DFT results

[DFT (PBEsol)] LaH6P3O12 in P3, Si incorporated on the P sublattice, substituted fraction x = 1/9 (remark: doubtful: the cell isn't fully relaxed): energy of substitution = 0.98 eV
[r2SCAN meta-GGA] Sc5AuAl4(110) in P4/mmm, film thickness 7.1 Å: surface energy per unit area = 1.38 J m⁻²
[HSE06 hybrid DFT] AgAlS2 in P3m1, Fe substituting for Ag, 1 in 9: a = 3.517 angstrom, unit-cell edge length c = 6.809 angstrom, average distance from the dopant site to its 4 nearest neighbors = 2.507 angstrom, relative change in volume per atom = -0.828 %
[DFT (PBEsol)] Pd2CuIn in P3m1, (11-20) surface, 7.3 Å film: work function φ = 4.43 eV
[DFT-LDA] Ti5As3 in P63/mcm, neutral missing As atom, 32-atom simulation cell, Ti-rich chemical potentials (remark: doubtful: it includes the strain energy of another functional's geometry): defect formation enthalpy ΔHf = 1.64 eV
[DFT (PBEsol)] RbScCr2O8 in C2/m, F incorporated on the O sublattice (site 1 of 3), substituted fraction x = 1/24: total spin moment ms of the cell = 1 Bohr magnetons, max. atomic spin moment ms = 0.666 Bohr magnetons
[DFT (PBEsol)] Cs8AgAuBr6 in Immm (remark: doubtful): hole conductivity effective mass (directional harmonic mean) = 1.711 m₀
[HSE06 hybrid DFT] Hf2Zr3Sb3 in P63/mcm, Ta incorporated on the Hf sublattice, substituted fraction x = 1/8: energy of substitution = 0.67 eV
[r2SCAN meta-GGA] NiAu4Zn3(110) in P4/mmm, film thickness 8.8 Å (remark: doubtful): DOS near EF (about ±0.2 eV) = 0.370 states/eV per atom
[TM] Au6Ag2Ge in Cmmm, neutral Ag-on-Au antisite (next to 2 Ag, 7 Au and 2 Ge), 27-atom cell (remark: doubtful: the cells may differ in a second way, such as a distortion that only some of them made, so their differences needn't come from the stated change): DOS near EF (about ±0.4 eV) = 0.316 states/eV per atom
[HSE06 hybrid DFT] SrPtAl3 in Fmm2: volume = 20.8 Å^3/atom
[DFT (PBEsol)] GaPbIO6(11-20) in P312, film thickness 7.8 Å: surface energy per unit area = 1.02 J m⁻²